Crystal & Space group & Case & Method & Remark & Result \\
\hline
bare GaN(10-10) & - & surface Ga atom (bonded to H and 3 N; 0.1 Å above the adsorbate-free surface's top heavy atom) beside reacted GeH4 (split into GeH3 (on N) and H (on Ga)), coverage 1.01 per nm² & r2SCAN ΔSCF on r2SCAN+rVV10 geometries & its lab check passed, but had no case like this; other products may be lower & core-level Ga 2p3/2 binding-energy shift (relative to the substrate's own line) 0.38 eV; initial-state part of the Ga 2p3/2 shift (relative to the substrate's own line) 0.22 eV; final-state (screening) part of the Ga 2p3/2 shift (relative to the substrate's own line) 0.16 eV \\
Mo (molybdenum) & Im-3m & ordered Y-for-Mo substitution (1 per 16 Mo sites), charge-neutral Mo$_{15}$Y cell with Pm-3m symmetry & PBEsol & - & mean lattice constant a (of the host's cell) 3.159 Å \\
Ge-doped AlAs (F-43m, 6.8×10²⁰ cm⁻³, 3.12% of As sites substituted) & - & neutral dopants in a periodic supercell, undoped r2SCAN lattice parameters, without SOC & HSE06 on r2SCAN geometries & not checked against measurements & Fermi level below the valence band edge (undoped host with as many holes in rigid bands) 0.150 eV; density of states at the Fermi level (undoped host with as many holes in rigid bands) 6.7e+21 per eV per cm³ \\
a Ge dangling bond (backed by three Si) near the interface of SiO2 on relaxed Si0.75Ge0.25(001) & - & 0.5 Å into the Si0.75Ge0.25 from interface 2, total charge 0, reaction: Ge• + H2O → Ge-OH + H & r2SCAN & one path at one site in one model; the released atom ends up bonded, not free; the reactants have a lower arrangement; only H's modes are counted; not checked against measurements & zero-point correction to the forward barrier (with hydrogen) -0.201 eV; zero-point correction to the forward barrier (with deuterium) -0.142 eV; zero-point correction to the reverse barrier (with hydrogen) -0.082 eV; zero-point correction to the reverse barrier (with deuterium) -0.058 eV; zero-point correction to the reaction energy (with hydrogen) -0.118 eV; zero-point correction to the reaction energy (with deuterium) -0.084 eV \\
amorphous InGaZnO$_4$ bearing 6.9 OH groups per square nanometer & - & N atom (in C6H16HfN2; bonded to 2 C and Hf) of the adsorbed product of the step O-H* + O-Hf(NEtMe)3* → (O)2Hf(NEtMe)2* + HNEtMe (earlier: Hf(NEtMe)4 binds at O-H and loses NEtMe as HNEtMe), coverage = 0.86/nm2 & r2SCAN+rVV10 & one small patch, and a learned potential made the glass; the surface is metastable, as it has a lower form; the product may have lower forms & bond length N-C 1.45 Å; bond length N-Hf 2.03 Å; height above the adsorbate-free surface's top heavy atom 2.5 Å \\
short-circuited Mo(110)/Hf$_{0.5}$Zr$_{0.5}$O$_2$(001)/Mo(110) capacitor with a polar Pca2_1 film & - & 8 cation planes thick, ordered alloy, bcc Mo strained to fit the film, abrupt single-domain model, polarization counted from cubic fluorite, with Nb in place of all the outermost cations and 1/2 O added for each outermost cation at its top interface, at the top electrode & r2SCAN+rVV10 & this method missed its lab check; includes any change in the interface's bonding & change in the electron barrier on polarization switching (pointing away from the electrode minus toward it) 0.34 eV; effective screening length 0.029 Å \\
tetragonal Al$_2$SbAs & P-4m2 & Pd at an interstitial site, ordered alloy & DD-RSH-CAM & - & distance from the Pd atom to its nearest neighbour, Al (charge +1) 2.64 Å; distance from the Pd atom to its nearest neighbour, Al (charge 0) 2.50 Å \\
O$_2$ adsorbed on As-S dimer-terminated GaAs(100)-(2×2) & - & undissociated, 0.78 molecules/nm² & HSE06-D3//r2SCAN+rVV10 & not checked against measurements; at best metastable, as a reacted form is lower in r2SCAN+rVV10; a bond of the surface opens & adsorption energy (negative if bound) -0.90 eV \\
uncovered MgO(100) & - & band of the C-H stretch of CH3 bonded to N (the 3rd highest in wavenumber of 3 such; 2 modes per cell) at the reacting site after the step SiMe3(NMe2) → SiMe3* + NMe2*, cell area 1.4 nm² & r2SCAN+rVV10 & the product may have lower forms & mean length of the stretching bonds 1.126 Å; Cartesian force constant between the bond's two atoms (along the bond) 20.9 eV/Å² \\
O-vacancy center near the dielectric/semiconductor interface of HfO$_2$/SiO$_2$/s-Si$_{0.75}$Ge$_{0.25}$(001) (strained to Si) & - & 0.7 Å into the amorphous SiO2 from interface 1, the upper (001) face of Si0.75Ge0.25 against SiO2, total charge 0, reaction: Si-Si + HF → Si-F + H-Si & HSE06 & one path at one site in one model; the products have a lower arrangement; not checked against measurements & energy of the final state relative to the neutral site alone and HF in the gas -1.71 eV \\
β-Si$_3$N$_4$(0001) with 6.0 F and 6.0 NH per nm² & - & C atom (in C4H10Al; bonded to 3 H and C; one of 2 alike) of reacted AlEt3 (split into C4H10AlF (with F from the slab, on F) and C2H5 (on Si)), coverage = 0.67/nm2 & HSE06 ΔSCF on r2SCAN+rVV10 geometries & not checked against measurements; other products may be lower & core-level C 1s binding-energy shift (relative to C bonded to 3 H and C in gaseous AlEt3) -0.51 eV \\
the reaction AlH(CH3)2* → AlH(CH3)* + CH3* on Al/Ni-terminated NiAl(110) precovered with 2.4 acac per nm² & - & 1.64 nm² cell, acac: acetylacetonate & r2SCAN+rVV10//rev-vdW-DF2 & this method puts whole depositions too far uphill; an adsorbed state may be short-lived & reaction energy (each species adsorbed separately) -0.44 eV \\
Ru-site Si at the coincidence interface of RuAl(110) on O-terminated α-quartz SiO$_2$(0001) & - & substitution at the most compressed Ru site, coverage one solute per 1.26 nm², 10 and 6 surface cells matched, relative rotation 0°, SiO$_2$ strained 1.1% and -1% & r2SCAN & not checked against measurements; an idealized interface, with no sites tried inside the SiO2; the partner has distorted; may not be fully relaxed; the host has moments that may be an artifact; the interface was relaxed in a higher electronic state & segregation energy from a substitutional site in bulk RuAl (negative if bound) -0.78 eV \\
wurtzite Al$_{0.67}$Sc$_{0.33}$N(0001) sandwiched between short-circuited Ru(0001) electrodes & - & 8 cation planes thick, ordered alloy with zigzag chains of the rarer cation, hcp Ru strained to fit the film, abrupt single-domain model, with 2/3 N added for each outermost cation at its top interface, at the bottom electrode & TASK on r2SCAN+rVV10 geometries & the same calculation in r2SCAN+rVV10 missed its lab check; includes any change in the interface's bonding & change in the electron barrier on polarization switching (pointing away from the electrode minus toward it) -0.20 eV \\
reaction ZrBr4(g) + 13/3 [Al(CH3)2Cl]2(g) → ZrAl3(s) + 13/3 Al(CH3)Cl2(g) + 4/3 AlBr3(g) + 13 CH3(g) & - & - & optB88-vdW//rev-vdW-DF2 & this method missed its lab check, putting depositions too far uphill & electronic reaction energy 29.52 eV; reaction free energy with each gas at 1 bar (200 °C) 18.75 eV; reaction free energy with each gas at 1 bar (300 °C) 16.81 eV; reaction free energy with each gas at 1 bar (400 °C) 14.89 eV \\
interstitial Rh in amorphous HfAl$_2$O$_5$ & - & q = -1, midgap Fermi level, mean over the most stable site in each supercell & PBEsol on r2SCAN geometries & not checked against measurements; a learned potential made the glass; the glass settled further in some cells & solution energy (against bulk Rh) 3.44 eV; solution energy (against a free Rh atom) -3.23 eV \\
cubic PtAl$_2$ (platinum dialuminide) & Fm-3m & fluorite structure, [111] tension superimposed on a constant hydrostatic tension of 2 GPa, other stress components relaxed, stress and strain relative to the hydrostatic state & r2SCAN & past the first instability in r2SCAN & true tensile stress (at 17.5% tensile strain) 14.6 GPa; true tensile stress (at 20% tensile strain) 15.3 GPa; true tensile stress (at 22.5% tensile strain) 15.8 GPa; true tensile stress (at 25% tensile strain) 16.4 GPa; true tensile stress (at 27.5% tensile strain) 16.8 GPa; true tensile stress (at 30% tensile strain) 16.8 GPa \\
FSG (SiOF) with 7 at.% F (modeled as Si$_{36}$F$_8$O$_{68}$) & - & reaction Si-O + H2S → Si-SH + H-O of one molecule with one Si-O bond, after reaction, site: 1.63 Å Si–O bond selected for low product energy, Si coordinated by 4 O, leaving O by 2 Si, angle to the bond 128° & r2SCAN+rVV10 & the glass is a bond-switching model & Bader charge of the attacked Si 3.14 e; Bader charge of the leaving O -1.47 e; Bader charge of the molecule's S -0.64 e; Bader charge of the transferred H 0.67 e \\
hydroxylated monoclinic HfO2(001), with 7.6 bridging OH per nm² & - & surface Hf atom (bonded to 6 O; 1.5 Å below the adsorbate-free surface's top heavy atom) beside reacted Zr(NMe2)4 (turned into C8H26N4Zr (with H2 from the slab, on O)), coverage 0.95 per nm² & HSE06 ΔSCF on r2SCAN+rVV10 geometries & its lab check passed, but had no case like this; its calibration, in a metal, may not carry over; other products may be lower; less sure for a transition metal in a compound & core-level Hf 4f7/2 binding energy (from the vacuum level of the adsorbate-free surface, calibrated to one measured line) 21.07 eV \\
gas-phase dissociative ionization e⁻ + SnCl2(OMe2) → SnCl2⁺ + Me2O + 2 e⁻ & - & - & CCSD(T)//ωB97X-D3(BJ) & not checked against measurements & thermochemical threshold energy at 0 K 10.78 eV \\
short-circuited Cu(111)/Hf$_{0.5}$Zr$_{0.5}$O$_2$(001)/Cu(111) capacitor with a polar Pca2_1 film & - & 8 cation layers thick, ordered alloy, fcc Cu strained to match the film, abrupt interfaces, single domain, polarization relative to cubic fluorite & PBEsol on r2SCAN+rVV10 geometries & the same calculation in r2SCAN+rVV10 missed its lab check; includes any change in the interface's bonding & change in the electron barrier on polarization switching (pointing away from the electrode minus toward it) -0.81 eV \\
(101) face of α-cristobalite (SiO$_2$) bearing 4.9 single silanols (≡Si–OH) per square nanometre & - & reaction Si-O-H* + GaMe3 → Si-O-GaMe2* + CH4 (next cycle's ligand exchange; following O-H* + SiCl4 → O-SiCl3* + HCl and then O-SiCl3* + H2O → O-SiCl2(OH)* + HCl and then O-SiCl2(OH)* + H2O → O-SiCl(OH)2* + HCl and then O-SiCl(OH)2* + H2O → O-Si(OH)3* + HCl; the grafted Si is bonded to one O of the surface), 1.63 nm² supercell & r2SCAN+rVV10 & - & highest occupied level of the slab (before the step, relative to vacuum) -7.95 eV; lowest unoccupied level of the slab (before the step, relative to vacuum) -1.39 eV; change in the cell's outward dipole (at the transition state, from the surface before the step) 0.04 e Å \\
a-SnO$_2$ with interstitial H & - & E$_F$ − E$_{CBM}$ = 0, Δμ = 0 with respect to ½H$_2$ & HISS & a learned potential made the glass; the activation energy is too high, to judge by measurements on In-Ga-Zn oxides & standard deviation over samples of the lowest formation energy plus long-range migration barrier (charge +1) 0.19 eV \\
HfZrO$_4$ (HZO) & Pc & pair made of Hf-site Ta and H at an interstitial site, M$_{tot}$ = 0 μ_B at q = -2, M$_{tot}$ = 1 μ_B at q = -3 & r2SCAN & the host also self-traps holes; such energies were too low in their lab check & vertical emission energy if radiative (hole capture at charge -3) 3.64 eV \\
4H-silicon carbide & - & pair made of Si-site Be and Si-site Ga, 4H polytype, charge 0, spin 1/2, on the hexagonal site of Si and the hexagonal site of Si, about C1 symmetry, nucleus: Si with 4 C at 1.85 to 1.91 Å, 1.87 Å from the atom with the most spin & PBEsol on HSE06 geometries & not fully relaxed; probably depends on the cell's size & net spin on the atom (in its Voronoi cell) 0.005 electrons \\
hydroxylated bixbyite Y2O3(111), with 3.1 bridging OH per nm², after adsorbing 2.1 HCl per nm² & - & removal of one surface atom as H2O(g), 1.94 nm² cell & HSE06//r2SCAN+rVV10 & not checked against measurements; a rebuilt layer, which a real surface needn't reach; an upper bound & removal energy (at the easiest site found, with any ligands taken from the surface) 1.86 eV \\
Si–N bond-breaking reaction between HF$_2$⁻ and a cluster mimicking silicon nitride (Si(NH$_2$)$_2$(OH)-NHSiH$_3$) under aqueous conditions & - & etchant at 1 mol/L, no additional explicit waters, associative path & PBE0-D3(BJ)/SMD//B3LYP-D4 & this method missed its lab check; probably overstates the barrier, as another protonated group would leave first; with so few waters the barrier may be far off; ωB97M-V's Si-N barriers are far below those from measured etch rates & Gibbs energy barrier at 25 °C (largest rise from the reactants or any minimum reached first) 74.8 kJ/mol; log10 of the Eyring rate per bond in s⁻¹ (25 °C, 1 mol/L of etchant) -0.3 \\
bare Ta(110) & - & Cl atom (in ClSi; bonded to Si) of reacted SiHCl3 (split into ClSi (on Ta), H (on Ta) and 2 × Cl (on Ta)), coverage 0.81 per nm² & r2SCAN+rVV10 & other products may be lower & bond length Cl-Si 2.07 Å; height above the adsorbate-free surface's top heavy atom 3.9 Å \\
hexafluoroacetylacetonate (hfac*) + O* → CF$_3$C(O)CC(CF$_3$)O* + OH* on Ir(100) & - & hfac: hexafluoroacetylacetonate & rev-vdW-DF2 & not checked against measurements & reaction energy (each species adsorbed separately) -0.19 eV \\
Y/W co-substituted Pca2₁ Hf$_{0.5}$Zr$_{0.5}$O$_2$ (Y on 6.25% of cation sites, W on 3.12% of cation sites) & - & cell and ions relaxed to zero stress, single Zr$_{15}$Hf$_{14}$Y$_2$WO$_{64}$ SQS cell & HSE06 & not checked against measurements & lattice constant a 5.270 Å; lattice constant b 5.060 Å; lattice constant c 5.087 Å \\
amorphous 1:1:2 indium-gallium-zinc oxide & - & O atom (bonded to 2 Ga and 1 Zn; 2.49 Å from the defect) at an O vacancy with one H 3.1 Å away (charge -1; as H on metal; the missing O was bonded to 2 Ga and 1 Zn; the metals nearest to the vacant site are In at 1.8 Å, Zn at 2.1 Å, Ga at 2.7 Å, In at 3.0 Å and Ga at 3.1 Å) & HSE06 on r2SCAN geometries & such values missed their lab check; a learned potential made the glass; it may ionize in a larger cell; metals trap two of the electrons, and in HSE06 such forms are almost never as stable as charge +1 & quadrupole coupling C_Q of ¹⁷O 6.20 MHz \\
a-GaZnO (Ga:Zn = 1:5) & - & Ga atom (bonded to 4 O; 3.87 Å from the defect) at an O vacancy holding one H (charge +1; as H on metal; the missing O was bonded to 1 Ga and 2 Zn; nearest metals Zn at 1.7 Å, Zn at 1.9 Å, Ga at 2.4 Å, Zn at 2.8 Å and Zn at 2.8 Å) & r2SCAN & not checked against measurements; a learned potential made the glass; without the cell's charged background, about 0.2 eV higher per unit of positive charge; with the core hole its sign may differ & initial-state Ga 1s binding-energy shift (relative to its element's mean in the defect-free film) 0.00 eV; initial-state Ga 1s binding-energy shift (relative to the same atom without the defect) -0.03 eV \\